{"formula": "In₃GaAl₂Sb₆", "sg": "Cm, #8", "case": "Cm ordering, 67% unlike pairs", "xc": "LDA", "remark": "doubtful: it includes the strain energy of another functional's geometry", "energy relative to the Pm order [meV/atom]": 0.445}
{"formula": "NaCuMnSe₂", "sg": "Cm, #8", "case": "+1.6% biaxial strain parallel to (001)", "xc": "HSE", "magnetic moment [μB per atom]": 0.00}
{"formula": "Mo₂Ag₂NiAl₃", "sg": "P4mm, #99", "xc": "PBEsol+DMFT", "largest lasting moment of a d shell in the paramagnet [μB]": 0.618, "largest instantaneous moment of a d shell [μB]": 1.901, "mass enhancement of the quasiparticles": 1.503}
{"formula": "W₂MoS₂Se₂Te₂", "sg": "P3m1, #156", "case": "+3% biaxial strain parallel to (0001)", "xc": "r2SCAN+D3(BJ)", "lattice constant a [Å]": 3.419, "lattice constant c [Å]": 20.25, "density [g/cm³]": 7.623, "mean distance to the nearest neighbour [Å]": 2.575, "shortest distance from W to its first shell of neighbours [Å]": 2.469, "longest distance from W to its first shell of neighbours [Å]": 2.557}
{"formula": "AuCu₂Al", "sg": "P2₁/m, #11", "xc": "PET-OMAD-S (machine-learned potential)", "remark": "without LO-TO splitting", "highest zone-center phonon [cm⁻¹]": 290}
{"formula": "NbSe₃", "sg": "P1̄, #2", "case": "fixed NbS₃ cell", "xc": "rev-vdW-DF2", "computed band gap [eV]": 0.00, "measured": "unstrained NbSe3 (P21/m): band gap 0 eV (a metal, no gap)"}
{"formula": "Pd₃Mg", "sg": "I4/mmm, #139", "xc": "RPA@r2SCAN", "formation energy [eV per atom]": -0.48}
{"formula": "KLaSn₂O₆", "sg": "P4/mmm, #123", "xc": "MACE-MPA-0 (machine-learned potential)", "shear modulus (Hill average) [GPa]": 81.99, "Young's modulus (Hill average) [GPa]": 207.5, "Poisson's ratio (Hill average)": 0.266, "longitudinal speed of sound in a polycrystal [km/s]": 6.464, "transverse speed of sound in a polycrystal [km/s]": 3.652, "elastic Debye temperature [K]": 504.0}